Crystal	Symmetry	Method	Result
Ba2Pt6SiAs	R-3m	DFT (r2SCAN)	per-atom electron population of the occupied Ba(5p) states 6.0; E_F-referenced center of mass of the occupied Ba 5p partial DOS -13.48 eV; per-atom electron population of the occupied Pt(5d) states 9.1; E_F-referenced center of mass of the occupied Pt 5d partial DOS -3.28 eV; per-atom electron population of the occupied Si(3p) states 2.9; E_F-referenced center of mass of the occupied Si 3p partial DOS -4.47 eV
MgHf4GaC2	P-6m2	DFT (r2SCAN)	per-atom electron population of the occupied Hf(5d) states 2.9; E_F-referenced center of mass of the occupied Hf 5d partial DOS -2.51 eV; per-atom electron population of the occupied Ga(4s) states 1.2; E_F-referenced center of mass of the occupied Ga 4s partial DOS -5.86 eV; per-atom electron population of the occupied Ga(4p) states 2.2; E_F-referenced center of mass of the occupied Ga 4p partial DOS -2.17 eV
monoclinic FrH2	C2/m	r2SCAN+rVV10	per-atom electron population of the occupied H(1s) states 1.3; band center ε_1s − E_VBM of occupied H states -2.99 eV
monoclinic BaSe4TaTl	P2_1/m	r2SCAN+rVV10	per-atom electron population of the occupied Se(4p) states 4.7; band center ε_4p − E_VBM of occupied Se states -1.63 eV